Simulation summary

Within optB88-vdW//rev-vdW-DF2, Ru(dmbd)(CO)3 adsorbed on Al-terminated RuAl(100) (dmbd: 2,3-dimethylbutadiene) (remark: the same calculation in rev-vdW-DF2 missed its lab check) is found to have an E_ads (negative if bound) of -1.44 eV and a formation energy relative to Ru(s), CH₄(g), H₂O(g) and H₂(g) of 9.43 eV. The point defect Si(P) in ZB indium monophosphide (defects of charge -1 at 1 × 10²⁰ cm⁻³, no scattering by free electrons or holes) was studied in PBEsol (partly with r2SCAN force constants) + T-matrix and Boltzmann transport (remark: the same calculation in r2SCAN missed its lab check on dopants that give free carriers; the change in the bonds probably reaches beyond the atoms calculated), where its lattice thermal conductivity κ_L at 300 K in the mass-only approximation for defect scattering equals 51.0 W m-1 K-1. Within r2SCAN+rVV10, the reaction HfCl4 → HfCl3* + Cl* at a full inhibitor layer of trimethoxy(phenyl)silane (bound by SiPh(OMe)3 → SiC9H13O3* + ½ H2; 1.3 per nm²) on bare W(110) (1.48 nm² cell) (remark: not checked against measurements) is found to have an energy of the transition state with respect to the separated reactants of -1.23 eV, a barrier height measured from the adsorbed state of 0.41 eV, a change in transition-state energy on inhibition, inhibited minus uninhibited, most favourable site on each surface of 1.79 eV and a reaction energy to the adsorbed products, relative to the separated reactants of -2.55 eV. Within PBE0-D3(BJ) on r2SCAN+rVV10 geometries, the reaction Si-OH + NH3 → Si-NH2 + H2O of one molecule with one Si-OH bond in amorphous SiO₂ with one OH group per six Si atoms (Si₃₆O₇₅H₆ model) (attack at Si in 4-fold O coordination, leaving O attached to 1 H and 1 Si with a bond angle of 131°, at one 1.61 Å bond selected for a low-energy TS) (remark: the glass is a bond-switching model; the highest of 2 saddles) is found to have a calculated E_LUMO − E_HOMO at Γ for the TS cell of 7.59 eV. Within r2SCAN+rVV10, the reaction C2H5* → H* + C2H4(g) (β-hydride elimination; the group's β H atom goes to a surface Ge atom that is two bonds from its site) at the two atoms of one dimer (Ge-C2H5 and Ge-H) on otherwise clean Ge(001)-2×1 (2.56 nm² cell) is found to have a zero-point energy correction to the activation energy of -0.18 eV and a zero-point energy correction to the reaction energy to the separated products of -0.19 eV. Within r2SCAN, a Ge dangling bond (backed by two Si and one Ge) with added F near the interface of SiO2 on relaxed Si0.25Ge0.75(001) (1.4 Å deep in Si₀.₂₅Ge₀.₇₅, measured from interface 1) (remark: one site in one model; shallow levels aren't counted; a lower structure may be missing) is found to have a thermodynamically stable charge state for all Fermi levels in the Si₀.₂₅Ge₀.₇₅ gap of 0.00 e. missing O atom near the interface of amorphous SiO₂ with amorphous InGaZnO₄ (4.3 Å deep in the a-SiO₂ layer measured from interface 2, bonded to 2 Si) was studied in HSE06 (remark: one site in one model; includes a wider rearrangement of the stack; not converged with the cell's size; this method missed its lab check), where its effective correlation energy U (negative for negative-U behavior), charge state +1 equals -3.48 eV. A B(Si)-V(N) pair in β-trisilicon tetranitride (charge +2, Cs symmetry, local vibrational mode: the only one, mainly a stretch of N-B) was studied in r2SCAN (remark: may lie within the host's longitudinal optical band), where its harmonic frequency ω equals 1172 1/cm, its mode wavenumber in the harmonic approximation (defect B as B-10 rather than B-11) equals 1201 1/cm and its ν̃_harm (¹⁴N → ¹⁵N at an N 1.47 Å from the defect B) equals 1164 1/cm. Ag in place of one Pt atom 4.6 Å below the Pt(111) surface was studied in rev-vdW-DF2, where its height of Ag relative to the top atomic plane of the clean surface equals -4.57 angstrom, its Δr(Ag) relative to the lattice site equals 0.01 angstrom, its minimum Ag–Pt interatomic distance equals 2.79 angstrom, its Bader charge on Ag equals 0.26 e and its maximum relaxation distance of any host atom equals 0.04 angstrom. The reaction Ga(CH3)2* + F* + Al(CH3)3(g) → Ga(CH3)3* + AlF(CH3)2(g) at a top Ga atom (originally bonded to 5 F) on GaF₃(011̄2), fivefold site (surface unit cell of 2.01 nm²) was studied in r2SCAN+rVV10 (remark: not checked against measurements; a state may be metastable), where its reaction energy ΔE for taking up the ligand equals 0.03 eV. Within r2SCAN, a Ga atom (bonded to 5 O; to 4 O without the defect; 1.83 Å from the defect) at an O vacancy (charge +2; the missing O was bonded to 3 Ga; nearest metals Ga at 1.8 Å, Ga at 2.1 Å, Ga at 2.3 Å, In at 2.8 Å and Ga at 3.3 Å) in amorphous phase of In-Ga-Zn-O with 1:4:1 cation stoichiometry (remark: such values missed their lab check; a learned potential made the glass; includes a lasting rearrangement of the glass) is found to have a C_Q(⁷¹Ga) of -13.0 MHz and an electric field gradient asymmetry parameter of 0.84. Within scalar-relativistic PBE0, an isolated neutral Al–S atom pair (lowest state found, impact parameter b = 0, vs. E_cm) (remark: not checked against measurements) is found to have a r_min at 1 eV of 1.552 angstrom, a r_min at 3 eV of 1.496 angstrom, a r_min at 10 eV of 1.362 angstrom, a r_min at 30 eV of 1.154 angstrom, a r_min at 100 eV of 0.850 angstrom and a r_min at 300 eV of 0.612 angstrom. The point defect Si(Y) in cubic yttrium sesquioxide in Ia3̄ (C2-symmetric defect with net charge +1) was studied in r2SCAN, where its mean separation of the defect's silicon atom from 4 neighbouring oxygen atoms equals 1.688 angstrom and its total spin magnetic moment equals 0 μB. P at a Σ3(110) twist GB in bcc Mo (solute coverage of one atom per 0.84 nm²) was studied in r2SCAN (remark: only its sign was checked against measurements), where its solute-induced change in the work of separation per solute atom in the Rice-Wang model, lowest-energy site on either fracture surface (negative = embrittling) equals -2.03 eV and its segregation-induced change in ideal work of fracture per unit area, solute at its most stable site on either fracture surface equals -0.39 J m-2. F on O's site next to Sn on Hf's site in monoclinic HfO2 in P21/c (charge +1, on the O site with 3 Hf at 2.04 to 2.14 Å, atom: F with 2 Hf at 2.13 to 2.16 Å, 1 Sn at 2.35 Å and 4 O at 2.50 to 2.72 Å, part of the defect) was studied in r2SCAN ΔSCF (remark: such values missed their lab check, which had only other elements), where its F 1s BE shift referenced to the fluorine-on-oxygen defect with charge +1 equals -0.22 eV, its F 1s BE shift due to initial-state effects, relative to the F-on-O defect at q = +1 equals -0.17 eV and its F 1s XPS shift due to final-state effects (referenced to fluorine substituting for oxygen in the +1 charge state) equals -0.05 eV. Tetrakis(dimethylamido)hafnium adsorbed on a full inhibitor layer of HCOOH (bound by HCOOH → CHO2* + ½ H2; 6.7 per nm²), less one molecule per cell, on clean copper (111) surface (1.48 nm² slab cell, gas phase at 10 Pa) was studied in transition-state theory on rev-vdW-DF2//r2SCAN+rVV10 (remark: not checked against measurements; the inhibitors move aside, over an unknown barrier; with estimated vibrations), where its log10 of the equilibrium fractional coverage by the intact molecule at 250 °C, ignoring reactions equals -6.2.